formula, symmetry, system, method, remark, result
GeS, "R3m, No. 160", (0001)-plane biaxial strain: -1.5%, r²SCAN, doubtful: it relaxed to a cell whose proportions differ from the given one's by over 8%, "energy relative to the unstrained cell 0.385 meV/atom; mean in-plane stress, positive in tension 0.076 GPa"
GeSi5, "Pm, No. 6", [010]–[001] shear strain: +2.4%, Tersoff (force field), -, energy relative to the unstrained cell 1.737 meV/atom; shear stress 1.137 GPa